Within DFT (r2SCAN), Sn4GaTlRb2 [Cc] is found to have a net moment of 0.00 μB per atom.
The (10-11) surface of TaNb3O6 [R-3] was studied in DFT (r2SCAN), where its surface energy equals 1.07 J/m².
Bi3PbHg4 [I4/mmm] was studied in DFT (r2SCAN), where its density equals 12.16 g/cm³, its cohesive energy equals 1.29 eV/atom and its states at Fermi level equals 0.506 per eV per atom.
Ge2W3O13 [P1] was studied in DFT (r2SCAN), where its energy of formation equals -2.07 eV per atom.
Within DFT (r2SCAN), OsRu3Si4 (01-12) [R3] (remark: may be polar) is found to have a surface energy of 2.40 J/m².
Hf2CPo [P63/mmc] was studied in DFT (r2SCAN), where its density equals 13.03 g/cm³, its energy above competing phases equals 136 meV/atom, its cohesive energy equals 6.32 eV/atom and its states at Fermi level equals 0.22 per eV per atom.
Within r²SCAN+D4, La2HPO2 [Cm] is found to have an energy of formation of -2.54 eV per atom.
In4AuSr [Cmcm] was studied in DFT (r2SCAN), where its root-mean-square Fermi velocity equals 8.51 10⁵ m/s, its plasma frequency along a equals 5.07 eV, its plasma frequency along b equals 4.33 eV and its plasma frequency along c equals 4.47 eV.
Within hybrid DFT (HSE06), ScSe2 [C2/m] is found to have a theoretical band gap of 0.87 eV.
Within DFT (PBEsol), Al4Na2O7 [P-3] is found to have a density of 3.28 g/cm³ and an energy above competing phases of 36 meV/atom.
Within DFT (r2SCAN), Be2Au [Fd-3m] is found to have a net moment of 0.00 μB per atom.
Ba3La2Ge2Se4 [R3m] was studied in r²SCAN+rVV10, where its net moment equals 0.00 μB per atom.
SbAsTe2S (0001) [P3m1] was studied in r²SCAN+rVV10, where its surface energy equals 0.16 J/m².
Within DFT (r2SCAN), bixbyite-type bismuth(III) oxide (remark: without LO-TO splitting) is found to have a top optical phonon of 506 cm⁻¹.
Within hybrid DFT (HSE06), Rb2As3 [Fddd] is found to have a theoretical least direct gap of 1.32 eV and a density of 3.60 g/cm³.
Within hybrid DFT (HSE06), K2InGaSn4 [P212121] is found to have a theoretical least direct gap of 1.19 eV.
Within DFT (r2SCAN), CaY6SbS7 [F-43m] is found to have a width of the hyperbolic range of photon energy of 0.00 eV, a chroma C* of 15, a lightness L* of 38, a redness a* of 6, a yellowness b* of -14 and a least plasma energy over polarisations of 3.49 eV.
monoclinic GaInO3 was studied in DFT (r2SCAN), where its density equals 6.26 g/cm³ and its cohesive energy equals 4.72 eV/atom.
Zr2GeN4 [Fd-3m] was studied in DFT (r2SCAN), where its shear modulus equals 127 GPa and its Young's modulus equals 319 GPa.
Within r²SCANh, Zn2TeS [I-42d] is found to have an energy of formation of -0.79 eV per atom.
Within r²SCAN+rVV10, GaAlSi2As2 [P63mc] is found to have an energy of formation of -0.28 eV per atom.
Within hybrid DFT (HSE06), high-temperature tetragonal niobium oxyphosphate is found to have a net moment of 0.00 μB per atom.
Within hybrid DFT (HSE06), GaZn2O2N [Cmc21] is found to have a theoretical least direct gap of 2.61 eV, a density of 5.79 g/cm³ and an energy above competing phases of 19 meV/atom.
SnIn2ZnP4 [P-42m] was studied in hybrid DFT (HSE06), where its theoretical band gap equals 1.26 eV.
Within DFT (r2SCAN), the (0001) surface of YZnAl [P63/mmc] is found to have a surface energy of 1.32 J/m².
Within DFT (r2SCAN), Nb3RbSe3 (10-1) [P21/m] is found to have a work function of 3.40 eV.
Within DFT (r2SCAN), AgBa2F8 [Immm] is found to have a density of 5.26 g/cm³, an energy above competing phases of 40 meV/atom and a cohesive energy of 4.01 eV/atom.
Ag2AlO2 [P-3m1] was studied in DFT (r2SCAN), where its ratio of the second-greatest to the greatest of the three principal plasma energies equals 1, its share of sunlight that a flat surface absorbs equals 61 %, its transmittance of daylight through a film 10 nm thick equals 75 %, its plasmonic quality −ε1/ε2 at 633 nm equals 0.00, its reflectance at 633 nm equals 39 % and its contrast of the reflectance between polarisations at 633 nm equals 21 points.
Al(CO3)F [P-6] was studied in r²SCAN+rVV10, where its theoretical band gap equals 6.62 eV.
Ir5Al3Mn2Be2Se16 [P2/m] was studied in DFT (r2SCAN), where its rise of the highest Raman-active line for 1% of linear compression equals 27.8 cm⁻¹.
ZrY2B6 (10-12) [P6/mmm] was studied in DFT (r2SCAN), where its surface energy equals 2.42 J/m².
Within DFT (r2SCAN), lanthanum nitride [I4mm] is found to have a shear modulus of 53 GPa.